{"formula": "low-density amorphous InGaZnO₄ (4.75 g/cm³)", "case": "O atom (neighbours Ga at 1.85 Å (which has 3 O), Ga at 1.88 Å (4 O), In at 2.27 Å (5 O); 2.92 Å from the defect) at an O vacancy (charge +1; the missing O was bonded to 2 Ga and 1 Zn; nearest metals Ga at 1.7 Å, Ga at 1.9 Å, Zn at 2.3 Å, Ga at 3.6 Å and In at 3.8 Å)", "xc": "r2SCAN", "remark": "a learned potential made the glass; this form is never the stable one in HSE06", "net s spin on the atom (in its PAW sphere) [electrons]": 0.005, "net p spin on the atom (in its PAW sphere) [electrons]": 0.051}